Simulation summary

## Bi at an W site in a-W50Si20N30, mean value over the sites sampled
RPBE on r²SCAN geometries results
remark: not checked against measurements; a learned potential made the glass; other atoms move most in some hops; some hops differ from the host atom's; only 1 site gave a value; sites were chosen for an easy hop of the host's atom
vacancy-hop activation energy relative to W self-diffusion (migration barrier difference minus binding energy): -2.75 eV